DFT results

With r2SCAN, we obtain for CaAl2O4 [Fd-3m] a computed minimum vertical gap between the valence and conduction bands of 5.30 eV.
With r2SCAN, we obtain for the (10-10) face of Cu2TiO3 [P63/mmc, #194] an IP of 5.5 eV.
With r²SCAN+rVV10, we obtain for the (101) face of Sr2CdS3 [Pnma, #62] a surface energy of 0.8 J/m^2.
With HSE06, we obtain for Ru2GaAs [P21, #4] a computed minimum vertical gap between the valence and conduction bands of 0.62 eV.